First-principles data

Hf5TiS6 (P-62m), -1% biaxial strain in the (0001) plane by PET-OMAD-S (machine-learned potential) -> energy relative to the unstrained cell 2.610 meV/atom, mean in-plane stress, positive in tension -2.694 GPa
As3 Ga4 In1 P2 (R3m, no. 160), +2.4% isotropic strain within the (0001) plane by r²SCAN+rVV10+SOC -> energy relative to the unstrained cell 13.19 meV/atom, mean in-plane stress, positive in tension 3.740 GPa